Formula & System & Functional & Remark & Result \\
\hline
an interstitial O2 molecule in amorphous In-Ga-Zn oxide (In:Ga:Zn = 5:1:3) & at a site beside a void where it rests at charge 0 as a triplet O2 molecule, with O bonded to no metal, and O bonded to no metal, Fermi level at the conduction band minimum, against O2 gas & HISS & a learned potential made the glass; not checked against measurements, and a related check on crystals missed; without dispersion; one site in one model & defect formation energy, q = 0 0.68 eV; defect formation energy, q = -1 0.11 eV; defect formation energy, q = -2 -0.05 eV \\
sp²-bonded amorphous BN & reaction B-N + HF → B-F + H-N of one molecule with one B-N bond, at one 1.46 Å bond picked for a low transition state, with the attacked B bonded to 3 N, and the leaving N to 3 B at angles of 95° and 139° to the bond & r²SCAN+rVV10 & barely checked against measurements; the glass is a bond-switching model; probably about 0.2 eV too low, to judge by coupled cluster on molecules; the highest of 2 saddles & saddle-point energy (isolated molecule + pristine glass taken as zero) -0.64 eV \\
the reactant complex of the gas-phase reaction MoOCl4 + Si(NH2)(OSiH3)3 → MoO(NH2)Cl3 + SiCl(OSiH3)3 & singlet; second reactant: a molecular model of an amino group on oxide; surface modeled: silicon oxynitride & PBE0-D3(BJ)//ωB97X-D3(BJ) & not checked against measurements & relative enthalpy at 298 K (vs. separated reactants) -81.2 kJ mol⁻¹ \\
an isolated pair of neutral Co and Ta atoms & lowest electronic state found, the interaction energy over the bare nuclei's repulsion & scalar-relativistic r²SCAN & not checked against measurements; r2SCAN's free Co atom has a configuration that isn't the lowest in CCSD(T); lacks spin-orbit coupling, which matters here & screening function Φ(R = 1.6 Å) 3.65e-05; screening function Φ(R = 1.8 Å) -0.000144; screening function Φ(R = 2 Å) -0.000194 \\
gas-phase dissociative ionization e⁻ + Si(allyl)Me3 → Si(allyl)Me2 + CH3⁺ + 2 e⁻ & - & ωB97M-V//ωB97X-D3(BJ) & not checked against measurements & thermochemical onset at 0 K 13.58 eV \\
gas-phase ligand exchange Ir(acac)(CO)2 + AlI3 → IrI(CO)2 + Al(acac)I2 & acac: acetylacetonate & r²SCAN-D4//ωB97X-D3(BJ) & not checked against measurements & enthalpy change of the reaction at 298 K -73.3 kJ mol⁻¹ \\
a-SiO$_2$ (4.1 OH/nm²) & reaction O-H* + Ru(EtCp)(NC4H4) → O-Ru(EtCp)* + pyrrole (Ru(EtCp)(NC4H4) = (ethylcyclopentadienyl)(pyrrolyl)ruthenium) at a full inhibitor layer of acetic acid (bound by AcOH + OH* → C2H3O2* + H2O; 3.4 per nm²), 1.45 nm² cell & HSE06-D3(BJ)//r²SCAN+rVV10 & not checked against measurements; one patch of a glass that a learned potential made; the separated products may be too high; the slab has a lower form & overall energy change of reaction from isolated reactants to isolated products 1.04 eV \\
an adlayer of Cp on Mo(111) & 1.55 nm² cell & r²SCAN+rVV10//rev-vdW-DF2 & not checked against measurements; at best metastable in rev-vdW-DF2; a forced packing, past saturation & average formation energy per adsorbate with respect to CH$_4$ and H$_2$ gases, 5.8 adsorbates/nm² 5.87 eV \\